scandium aluminum indium nitride Sc4AlInN6 in C2/m, No. 12
functional: PET-OMat-S (machine-learned potential)
transverse speed of sound in a polycrystal: 5.064 km/s
elastic Debye temperature: 744.2 K